Calculated properties

Compound; Symmetry; Case; Theory; Formation energy [eV]
InGaAs2; Amm2; neutral Ga-on-In antisite (site 3 of 3), 32-atom cell, from the pure elements; PET-MAD-S 1.6 (machine-learned potential); -0.09